Simulation summary

DFT (r2SCAN) gives a Ga atom (bonded to 4 O; 2.52 Å from the defect) at an O vacancy holding two H (charge 0; as two H on metals; the missing O was bonded to 1 In and 2 Ga; nearest metals Ga at 1.6 Å, In at 2.2 Å, Ga at 2.5 Å, Zn at 2.9 Å and Ga at 3.6 Å) in amorphous InGaZnO4 of low density (5.53 g/cm³) (remark: not checked against measurements; a learned potential made the glass; with the core hole its sign may differ) a Ga 1s BE shift (initial state only) vs. mean Ga BE of the defect-free film of 0.25 eV and an initial-state ΔBE(Ga 1s) vs. the same atom without the defect of 0.32 eV.